At the r²SCAN level, Ag substituting for Fe in bcc Fe (space group Im-3m) (1 in 32) shows a DOS within ~0.4 eV of EF of 0.705 states/eV per atom, a spin polarisation in the vicinity of the Fermi level of -62.97 % and a largest local spin magnetic moment μ_spin of 2.769 Bohr magnetons.
According to PBEsol, Nb1 O4 W1 (space group Cmmm, orthorhombic) has a DOS within ~0.2 eV of EF of 0.498 states/eV per atom.